Computed values

W3Ge2Si4 in Cm, +2.25% biaxial strain in the (100) plane, other dimensions held
functional: r²SCAN
average of the two in-plane principal stresses (tension taken as positive): 11.42 GPa

V2Ti4ZrN7 in R3m, +1% biaxial strain in the (0001) plane
functional: GGA-PBE
average DOS within approximately ±0.4 eV of the Fermi level: 0.554 states/eV per atom
average of the two in-plane principal stresses (tension taken as positive): 4.835 GPa

Se (elemental selenium) in C2/m
functional: PBE+D3(BJ)
mean magnitude of the group velocity on the Fermi surface: 5.786 10⁵ m/s
ΔE relative to P3221: 97.96 meV per atom

MoIrO5 in Amm2, -0.8% biaxial strain in the (001) plane
functional: r²SCAN
average DOS within approximately ±0.2 eV of the Fermi level: 0.235 states/eV per atom